Q: What does r2SCAN give for an O atom (neighbours Ga at 1.84 Å (which has 4 O), Zn at 1.90 Å (4 O), Zn at 1.96 Å (4 O); 3.99 Å from the defect) at an O vacancy holding two H (charge 0; as two H on metals; the missing O was bonded to 4 Zn; nearest metals Zn at 1.6 Å, Zn at 2.1 Å, Zn at 2.1 Å, Zn at 2.7 Å and Zn at 3.5 Å) in amorphous gallium-zinc oxide (1:5 Ga:Zn) (remark: not checked against measurements; a learned potential made the glass; includes a lasting rearrangement of the glass; with the core hole its sign may differ)?
A: The O 1s binding energy shift without final-state effects, relative to the O average in the defect-free film is -0.03 eV and the initial-state contribution to the O 1s binding energy shift, referenced to the same atom with no defect present is -0.56 eV.

Q: What does ωB97X-D3(BJ) give for the formation of PtHCl2I(CO)2 from PtCl2(CO)2 and HI by gas-phase oxidative addition?
A: The MBO of the broken I–H bond in the product is 0.02.

Task: estimate the DD-PBE0 on HSE06 geometries result for Ag on Al's site in alpha-Al2O3 in R-3c (charge +1, spin 1/2, about C1 symmetry, nucleus: O with 3 Al at 1.87 to 1.99 Å and 1 Ag at 1.97 Å, 1.97 Å from the atom with the most spin, mean of 2 alike).
Answer: isotropic hyperfine parameter a for ¹⁷O -15.6 MHz, electron–nuclear dipolar coupling constant T for ¹⁷O (A∥ = A_iso + 2T) -8.80 MHz, ¹⁷O quadrupole coupling constant -7.12 MHz and Voronoi atomic spin population ρ 0.045 electrons

Task: estimate the HSE06 result for Sn on Hf's site in HfSiO4 in I41/amd (charge -1, spin 1/2, about D2d symmetry, nucleus: O with 1 Si at 1.61 Å, 1 Hf at 2.08 Å and 1 Sn at 2.39 Å, 2.39 Å from the atom with the most spin, mean of 4 alike) (remark: this charge is never the stable one).
Answer: isotropic hyperfine parameter a for ¹⁷O -27.2 MHz, electron–nuclear dipolar coupling constant T for ¹⁷O (A∥ = A_iso + 2T) -6.38 MHz, ¹⁷O quadrupole coupling constant -3.21 MHz, asymmetry parameter of the electric-field-gradient (EFG) tensor 0.57, Voronoi atomic spin population ρ 0.044 electrons and l = 0 projected spin population in the atom's PAW sphere 0.003 electrons

Q: What does HSE06 ΔSCF on r²SCAN+rVV10 geometries give for a C atom (bonded to 2 O, and to O of the surface) of intact adsorbed CO2 on hydroxylated wurtzite ZnO(0001), with 5.6 bridging OH per nm² (coverage 0.92 per nm²) (remark: not checked against measurements; the slab has an unscreened polarization field; a bond of the surface opens; less sure, as electrons probably drifted into a level that the hole pulls down)?
A: The ΔBE(C 1s) vs. gas-phase CO2 (reference C bonded to 2 O) is -5.48 eV.

Q: What does PBE0-D3(BJ) on r²SCAN+rVV10 geometries give for the reaction Ca-O + NH3 → Ca-NH2 + H-O of one molecule with one Ca-O bond in CaMgSi2O6 in the amorphous state (at one 2.31 Å bond picked for a low transition state and for a low product, with the attacked Ca bonded to 6 O, and the leaving O to 1 Si and 2 Ca at angles of 108° and 132° to the bond) (remark: barely checked against measurements; a learned potential made the glass; other bonds change too; probably about 0.2 eV too low, to judge by coupled cluster on molecules; the search is unsure in glasses with a metal; includes the molecule's move from another atom, where it may react more easily; the attacked bond doesn't fully break)?
A: The activation energy relative to the molecule's lowest-energy state next to the bond is 1.08 eV.

Q: What does transition-state theory on r²SCAN+rVV10 give for the reaction O-Fe(iPr-amd)* + NH3 → O-Fe(NH2)* + HiPr-amd (co-reactant's ligand exchange; following O-H* + Fe(iPr-amd)2 → O-Fe(iPr-amd)* + HiPr-amd; the grafted Fe is bonded to one O and one OH of the surface; iPr-amd = N,N'-diisopropylacetamidinato) on silanol-terminated SiO2(101) in the α-cristobalite structure, α_OH = 4.9 OH/nm² (single silanols only) (1.63 nm² cell) (remark: this method missed its lab check on barriers; the products lie above the transition state)?
A: The log10 of the rate constant in s⁻¹ from the adsorbed state at 400 °C is 6.9.

Q: What does HSE06 give for interstitial H near SiO2 on the (0001)/(000-1) faces of 4H-SiC, model 3 (4.9 Å into the 4H-SiC from interface 1, the Si face, (0001), of 4H-SiC against SiO2, bonded to 1 C + 1 Si at charge +1, bonded to 3 Si at charge -1) (remark: one site in one model; a metastable level; this method missed its lab check)?
A: The defect level (+1/0) above E_V of 4H-SiC is 2.43 eV, the E_C − E(+1/0) for 4H-SiC is 0.70 eV, the +1/0 trap level above the valence band edge of amorphous SiO2 is 4.89 eV, the E_c − E(+1/0), amorphous SiO2 is 2.59 eV, the defect level (0/-1) above E_V of 4H-SiC is 1.24 eV and the E_C − E(0/-1) for 4H-SiC is 1.90 eV.